Within HSE06, the (C(i)–C(Si)) defect complex in silicon (Si) (charge -1, spin 1/2, about C2v symmetry, nucleus: C with 1 C at 1.44 Å and 2 Si at 1.85 Å, part of the defect, 1.44 Å from the atom with the most spin) is found to have an A(¹³C) principal value (smallest in magnitude) of -17.1 MHz, a principal ¹³C hyperfine coupling constant of intermediate magnitude of -22.5 MHz, a principal ¹³C hyperfine coupling constant of largest magnitude of -24.5 MHz and a core spin-polarisation contribution to the ¹³C Fermi contact term of -1.33 MHz.
Within r2SCAN, an O atom (bonded to 1 In and 2 Ga; to 1 In, 2 Ga and 1 Zn without the defect; 3.81 Å from the defect) at interstitial H (charge -1; as a hydroxyl; nearest metals Ga at 2.4 Å, Ga at 2.4 Å, Zn at 2.5 Å, In at 3.1 Å and In at 3.2 Å) in amorphous phase of InGaZnO4 (3 K/ps quench) (remark: not checked against measurements; a learned potential made the glass; metals trap two of the electrons, and in HSE06 such forms are almost never as stable as charge +1; includes a lasting rearrangement of the glass; without the cell's charged background, about 0.2 eV higher per unit of positive charge; with the core hole its sign may differ) is found to have an O 1s binding energy shift in the initial-state approximation, relative to the O mean in the pristine film of 0.52 eV and a change in the atom's initial-state O 1s binding energy on introducing the defect of 0.40 eV.
Within r²SCAN on r²SCAN+rVV10 geometries, a C atom (in C5HF6O2; bonded to H and 2 C) of reacted hexafluoroacetylacetone (enol) (split into C5HF6O2 (on Al) and H (on O)) on pristine α-Al2O3(0001) (0.73 nm⁻² coverage) (remark: other products may be lower) is found to have a net Bader charge of the carbon atom in the ground state of 0.18 e.
Within r²SCAN+rVV10, benzene adsorbed on β-Si3N4(0001) with 6.0 F and 6.0 NH per nm² (adsorbed as the whole molecule, 0.67 per square nanometre) is found to have a sum of the net atomic Bader charges over the adsorbate of 0.04 e and a shift in the local vacuum level above the surface upon adsorption of -0.09 eV.
Within r²SCAN on r²SCAN+rVV10 geometries, a free-standing Hf0.5Zr0.5O2 slab (parent phase: polar orthorhombic Pca21, orientation: (101), cation layers: 8) (polar axis: c, cation order: alternating Hf/Zr planes, cell: 1×2 (74 Å²), adsorbates per cell: 3 OH⁻ (positive face) and 3 H⁺ (negative face)) (remark: not checked against measurements) is found to have a bulk energy of the parent phase with respect to monoclinic P21/c bulk of 54.6 meV per cation.
initially bare m-ZrO2(-111) after adsorption of 0.8 HBr/nm² (1.33 nm² supercell) was studied in r²SCAN+rVV10 (remark: from a provisional projection), where its ⟨ICOHP⟩ of intact O–Zr back bonds, before modification, surface O sites taking up 1 added H equals -6.47 eV and its mean ICOHP per intact O–Zr back bond in the modified surface, surface O carrying 1 added H equals -3.90 eV.
The initial uptake of MoCl5 after the inhibitor N,N-dimethylaniline (100 Pa; a full layer wherever it stays) on bare W(110) versus amorphous Si3N4 with 4.3 NH2 and 4.3 NH per nm² (gas-phase precursor at a pressure of 10 Pa) was studied in transition-state theory on rev-vdW-DF2//r²SCAN+rVV10 (no better than guessing on published processes) (remark: this method missed its lab check on sticking probabilities; first steps on ideal surfaces, not a film's selectivity; one patch of a glass that a learned potential made; the limits are for a further step that takes 1 s or no time; the slab has a lower form; this approach missed its lab check on selectivity; uptake on Si3N4 may be too high; uptake on W(110) may be too high), where its lower bound on the base-10 logarithm of the uptake rate on W(110) relative to Si3N4 at 400 °C equals -1.8, its lower bound on the base-10 logarithm of the uptake rate on W(110) relative to Si3N4 at 550 °C equals -5.0, its orders of magnitude by which uptake on W(110) is faster than on Si3N4 at 400 °C, upper limit equals 0.5 and its orders of magnitude by which uptake on W(110) is faster than on Si3N4 at 550 °C, upper limit equals 1.4.
An O atom (neighbours Ga at 1.89 Å (which has 4 O), Zn at 2.02 Å (4 O), In at 2.24 Å (6 O), In at 2.35 Å (5 O); 3.54 Å from the defect) at an O vacancy holding one H (charge +1; as H on metal; the missing O was bonded to 3 In and 1 Zn; nearest metals Zn at 1.6 Å, In at 2.1 Å, In at 2.6 Å, Zn at 3.0 Å and In at 3.0 Å) in amorphous In-Ga-Zn oxide (In:Ga:Zn = 5:1:3) was studied in HSE06 ΔSCF on r²SCAN geometries (remark: not checked against measurements; a learned potential made the glass; without the cell's charged background, about 0.2 eV higher per unit of positive charge), where its oxygen 1s core-level binding energy minus its mean value in the film without defects equals 0.08 eV.
the gas-phase reaction IrCp(CO)2 → IrCp(CO) + CO was studied in CCSD(T)//PBE0-D3(BJ) (remark: not checked against measurements; a ground state's spin is unsure), where its molar enthalpy of reaction at 298 K equals 283.9 kJ mol⁻¹.
Within scalar-relativistic MP2, the Sr–Os pair (neutral atoms, isolated) (lowest potential curve found, separated-atom asymptote set to zero) (remark: not checked against measurements; lacks spin-orbit coupling, which matters here) is found to have a two-body interaction energy at 1.1 Å separation of 138.2 eV, a two-body interaction energy at 1.2 Å separation of 85.33 eV, a two-body interaction energy at 1.3 Å separation of 52.29 eV, a two-body interaction energy at 1.4 Å separation of 31.39 eV and a two-body interaction energy at 2 Å separation of 0.096 eV.
Within PBEsol on r²SCAN geometries, a single interstitial Ru atom in a-HfAl2O5 (q = 0 e, averaged over the simulation cells) (remark: not checked against measurements; a learned potential made the glass; an electronic state is unsure; a lower path may be missing; a saddle is unconfirmed) is found to have a ΔE‡ for 10 Å migration from the lowest-energy site of 3.12 eV.
An O atom (in CO; bonded to C) of reacted Mo(CO)6 (split into C5MoO5 (on Co) and CO (on Co)) on bare (0001)-oriented cobalt surface (1.19 nm⁻² coverage) was studied in r²SCAN ΔSCF on r²SCAN+rVV10 geometries (remark: its lab check passed, but had no case like this; other products may be lower), where its O 1s binding energy (referenced to the Fermi level, calibrated to one measured line) equals 530.77 eV.
the gas-phase ligand exchange Rh(acac)(cod) + SiH2Cl2 → Rh(cod)Cl + SiH2ClOC(CH3)(CHC(CH3)(O)) (acac: acetylacetonate, cod: 1,5-cyclooctadiene) was studied in ωB97X-D3(BJ), where its entropy of reaction at 298 K and 1 bar equals 30.7 J/(mol K) and its ΔZPE of reaction equals 0.7 kJ mol⁻¹.
Within optB88-vdW//r²SCAN+rVV10, the reaction SiMe2(nBu)(NMe2) → C8H20NSi* + H* (by C-H scission; SiMe2(nBu)(NMe2) = butyl(dimethylamino)dimethylsilane) on Ru (0001), bare (surface cell area 1.01 nm²) (remark: not checked against measurements) is found to have a reaction energy to the adsorbed products relative to the separated reactants (annealed surface) of -2.04 eV.
Within PBEsol, P-for-Ni substitution at the (101) twin interface in MnP-type NiSi (one segregated atom for every 1.01 nm² of boundary) (remark: not checked against measurements; the fracture surfaces are metastable) is found to have a Rice-Wang embrittlement energy per solute atom, signed negative for embrittlers and positive for cohesion enhancers, solute not redistributed after cleavage of -1.37 eV.
Within r2SCAN, the fcc Cu(111) / Lu-terminated C15 Al2Lu(111) junction (listed from the bottom up, matched at 13:3 surface cells, strained by up to 1.7%, each crystal's close-packed rows turned from the last one's by 16°) (remark: this method missed its lab check; an idealized interface; it has moments that may be an artifact) is found to have an adhesion work of Al2Lu atop Cu of 2.79 J m⁻².
Within ωB97M-V without VV10//ωB97X-D3(BJ), gaseous RuCp(allyl)(CO) (name: (allyl)(carbonyl)(cyclopentadienyl)ruthenium) (remark: not checked against measurements) is found to have a static electronic polarizability (αxx + αyy + αzz)/3 of 19.8 Å3.
Within r²SCAN+rVV10, the etch step *Al + *NH2 + HF(g) → *Al-F + NH3(g) (HF turning NH2 into NH3) on AlN(0001) with NH2 and NH3 coadsorbed on first-layer Al at fractional coverages of 0.75 and 0.25, respectively (cell area 1.00 nm²) (remark: the polar slab has an unscreened field; the saddle covers only a later part of the step) is found to have a Al-F distance at the transition state (a bond that the reaction forms) of 2.76 Å, a N-H distance at the transition state (a bond that the reaction forms) of 1.02 Å, a fluorine–hydrogen separation in the transition state for the bond that breaks of 1.59 angstrom, a nitrogen–aluminum separation in the transition state for the bond that breaks of 1.93 angstrom and a lower bound for the imaginary wavenumber at the transition state of 209 cm⁻¹.
Within rev-vdW-DF2, solid Sn(C6H12NS2)2(C4H9)2 (C6H12NS2 has SMILES CCCCN(C)C(=S)[S-], C4H9 has SMILES [CH2-]CCC) (2 formula units per primitive cell of the C2/c molecular crystal) is found to have a mean distance between bonded tin and sulfur atoms of 2.586 angstrom, a mean distance between bonded tin and carbon atoms of 2.170 angstrom, a smallest intermolecular H–H separation of 2.14 angstrom, a closest approach of carbon and hydrogen atoms in different molecules of 2.72 angstrom and a closest approach of sulfur and hydrogen atoms in different molecules of 2.86 angstrom.
Within B3LYP-D4/C-PCM with 12 explicit outer waters, the monoanion [BF2(OH)2]⁻ in water solution (singlet, tetrahedral structure) is found to have a ⟨d(B–F)⟩ of 1.450 angstrom, an average B–O(hydroxide) bond length of 1.444 angstrom, a hydrogen-bond number NHB (donor: solute, acceptor: outer waters) of 2 and a number of H-bonds accepted from outer-shell waters of 5.
MoH2 adsorbed on Mo(111) was studied in rev-vdW-DF2 (remark: this method missed its lab check), where its formation energy relative to Mo(s) and H2(g) equals -1.12 eV.
Within r²SCAN on r²SCAN+rVV10 geometries, reacted O3 (split into 3 × O (on Ta)) on clean (100) facet of the cubic polymorph of TaN (distorted structure) (0.65 nm⁻² coverage) (remark: the thin slab distorts; the surface is metastable, as it has a lower form; other products may be lower) is found to have a work function with the adsorbate present of 4.04 eV.
the pre-reaction complex of the gas-phase ligand exchange GaF3 + Zn(C2H5)2 → Ga(C2H5)F2 + Zn(C2H5)F (total electron spin 0) was studied in ωB97X-D3(BJ), where its length of the Ga–F bond that is cleaved in the reaction equals 1.76 angstrom, its Ga-F Mayer bond order (bond broken by the reaction) equals 0.94, its length of the Zn–C bond that is cleaved in the reaction equals 1.99 angstrom, its Zn-C Mayer bond order (bond broken by the reaction) equals 0.90, its Ga–C separation for the bond created by the reaction equals 3.04 angstrom and its Mayer bond order of the Ga–C bond formed in the reaction equals 0.02.
Within RPBE on rescaled r²SCAN geometries, O at a vacancy trap on the Ir sublattice of Ir-Al compound IrAl (Pm-3m) (4 Al and 1 Ir around O, counting Ir vacancy formation relative to pure Ir, O supplied by H2O with loss of H2) (remark: not checked against measurements; the real crystal is probably full of vacancies, unlike this ideal one) is found to have a dissolution energy neglecting zero-point vibrations of 1.66 eV and an energy of solution corrected for zero-point vibrations using r2SCAN frequencies of 1.44 eV.
The reaction Al-O + HF → Al-F + H-O of one molecule with one Al-O bond in a-Al2SiO5 (for a single typical 1.8 Å bond, target Al 4-fold coordinated by O, leaving O attached to 1 Si and 2 Al at 92° and 138° to the bond) was studied in r²SCAN+rVV10 (remark: not checked against measurements; a learned potential made the glass; other bonds change too; the search is unsure in glasses with a metal), where its energy of the molecular precursor state relative to the gas-phase molecule plus the empty glass equals 0.62 eV.
Within B3LYP-D4/C-PCM with 12 explicit outer waters, the aqueous [LaF5(OH)]³⁻ ion (six-coordinate octahedral, total spin 0) is found to have a ⟨d(La–F)⟩ of 2.433 angstrom, an average La–O(hydroxide) bond length of 2.485 angstrom, a hydrogen-bond number NHB (donor: solute, acceptor: outer waters) of 1 and a number of H-bonds accepted from outer-shell waters of 13.
the gas-phase reaction BMe2(NMe2) → BMe2 + NMe2 was studied in a collision-limit estimate on ωB97M(2)//PBE0-D3(BJ) (remark: not checked against measurements), where its log10 of the upper limit to the high-pressure-limit rate constant (s⁻¹) at 200 °C equals -37.6, its log10 of the upper limit to the high-pressure-limit rate constant (s⁻¹) at 300 °C equals -27.5 and its log10 of the upper limit to the high-pressure-limit rate constant (s⁻¹) at 400 °C equals -20.4.
An O atom (bonded to 3 In at 2.04 to 2.11 Å) in amorphous In2O3 (undefected host, quenched structure no. 2) was studied in LAK on r²SCAN geometries (remark: such values missed their lab check; a learned potential made the glass; the sign means little, as η is near 1), where its C_Q (e²qQ/h) of ¹⁷O equals -3.31 MHz.
CH3NH2* → CH2NH2* + H* on the Si-terminated TaSi2(10-12) surface was studied in harmonic transition-state theory on RPBE//rev-vdW-DF2, where its lg(k_fwd/s⁻¹) at 200 °C equals -3.6, its lg(k_fwd/s⁻¹) at 300 °C equals -0.9, its lg(k_fwd/s⁻¹) at 400 °C equals 1.1, its log10 kb (s⁻¹ per site, unit coverages) at 300 °C equals -0.9 and its log₁₀ of the surface reaction probability per collision from the gas phase at 300 °C equals -14.8.
C on Si's site next to F on O's site in alpha-quartz SiO2 (P3221) (charge 0, spin 1/2, about C1 symmetry, nucleus: C with 3 O at 1.34 to 1.37 Å, part of the defect and with the most spin) was studied in PBEsol on HSE06 geometries, where its ¹³C Fermi contact term a equals 412 MHz, its anisotropic ¹³C HFC A_aniso (A∥ = A_iso + 2A_aniso) equals 64.3 MHz and its integrated spin magnetization in the atom's Voronoi volume equals 0.626 electrons.
a free-standing (001) film of 6 cation layers cut from tetragonal (P42/nmc) HfO2 (indexed on a 3.6 × 3.6 × 5.2 Å cell, with 2 HF taken up on each face per 25 Å² cell) was studied in r²SCAN+rVV10 (remark: not checked against measurements; it may have no barrier to the lower form; only metastable), where its CN_eff (cation layer 1 from the surface, two-face average) equals 6.6, its CN_eff (cation layer 2 from the surface, two-face average) equals 7.15 and its CN_eff (cation layer 3 from the surface, two-face average) equals 7.2.
the NbO2⁻ + Br dissociation channel of electron attachment to an isolated NbO2Br molecule was studied in r²SCAN-D4//ωB97X-D3(BJ) (remark: not checked against measurements), where its thermochemical threshold at 0 K equals 2.45 eV.